Simulation summary

r²SCAN+U gives Sr₂Mn₂O₅ (Pbam) a bulk modulus of 122 GPa.

r²SCAN+rVV10 predicts that OsIr₂ (P3̄m1) has a bulk modulus of 404 GPa.

r2SCAN meta-GGA predicts that MoIrPd (P2/m) has a bulk modulus of 265 GPa.

r²SCAN+U predicts that Fe₄B₆O₁₃ (I4̄2m) has a bulk modulus of 191 GPa.

r2SCAN meta-GGA gives AlV₂O₄ (Fd3̄m) a bulk modulus of 217 GPa.

r2SCAN meta-GGA gives Hf₄Ga₃ (I4̄3d) a bulk modulus of 120 GPa.

r²SCAN+rVV10 predicts that CaY₂Sb₂Te (I4/mmm) has a bulk modulus of 57 GPa.

r2SCAN meta-GGA predicts that TiVMoN₃ (P6̄) has a bulk modulus of 286 GPa.

r2SCAN meta-GGA predicts that V5Ge3 (I4/mcm) has a bulk modulus of 143 GPa.

r2SCAN meta-GGA gives Fe₃Rh₂Al (P4/mmm) a bulk modulus of 203 GPa.

r2SCAN meta-GGA predicts that Ti₉N₁₁ (P4/mmm) has a bulk modulus of 246 GPa.

r2SCAN meta-GGA gives Y₃Hf₅N₉ (Cm) a bulk modulus of 198 GPa.

r2SCAN meta-GGA gives BiAs₃O₆ (P1̄) a bulk modulus of 19 GPa.

r2SCAN meta-GGA gives CsBa2ReO6 (P21/c) a bulk modulus of 67 GPa.

r2SCAN meta-GGA gives ZrCu₂Cd (Fm3̄m) a bulk modulus of 127 GPa.

r2SCAN meta-GGA predicts that Ir₂AgSn (Fm3̄m) has a bulk modulus of 214 GPa.

r²SCAN+U+rVV10 predicts that GeMoO₅ (P4/n) has a bulk modulus of 55 GPa.

r2SCAN meta-GGA predicts that CoB (cobalt monoboride) (I4₁/amd) has a bulk modulus of 309 GPa.

r2SCAN meta-GGA predicts that LiHoO2 (P21/c) has a bulk modulus of 117 GPa.

r2SCAN meta-GGA predicts that Ba₂Mg₂Zn₂B₃As₄N₃ (P1̄) has a bulk modulus of 52 GPa.

r²SCAN+U gives Ba₂Sr₂NiFeMo₂O₁₂ (Pmmm) a bulk modulus of 145 GPa.

r2SCAN meta-GGA gives Ni₈Al₂Si (P4/mmm) a bulk modulus of 198 GPa.

r²SCAN+D4 predicts that FrLi₂Al₆Sb₃Te₆ (P4̄m2) has a bulk modulus of 36 GPa.

DFT (PBEsol) gives BaSr₂Sc₆Zr₆Sb₆S₃ (Immm) a bulk modulus of 79 GPa.

r²SCAN+rVV10 gives MgIn₄ON₄ (Pmc2₁) a bulk modulus of 136 GPa.

r2SCAN meta-GGA predicts that K₃Pd₈Hg (P3m1) has a bulk modulus of 79 GPa.

r2SCAN meta-GGA predicts that AlTi4N4 (P63/mmc) has a bulk modulus of 248 GPa.

r²SCAN+rVV10 gives CsSc3Zr4N8 (P3m1) a bulk modulus of 184 GPa.

r2SCAN meta-GGA gives Mn₂Ni₃Ga (P6₃/mmc) a bulk modulus of 151 GPa.

r²SCAN+rVV10 predicts that Sr₁₆Ge₃As₂Te₇ (P1) has a bulk modulus of 35 GPa.

r²SCAN+rVV10 predicts that ordered MgSe₀.₇₅S₀.₂₅ (Pm3̄m) has a bulk modulus of 71 GPa.

r2SCAN meta-GGA predicts that HfTaNbC₃ (Imm2) has a bulk modulus of 299 GPa.